Computed values

r²SCAN predicts that an O atom (bonded to 2 In and 2 Ga; 3.52 Å from the defect) at an O vacancy (charge +2; the missing O was bonded to 2 In, 1 Ga and 1 Zn; nearest metals In at 2.3 Å, In at 2.3 Å, Zn at 2.5 Å, Ga at 2.9 Å and Ga at 3.2 Å) in amorphous InGaZnO4 (a-InGaZnO4) (remark: such values missed their lab check; a learned potential made the glass; the sign means little, as η is near 1) has a ¹⁷O quadrupolar coupling constant C_Q of 2.62 MHz and an electric field gradient asymmetry parameter of 0.93.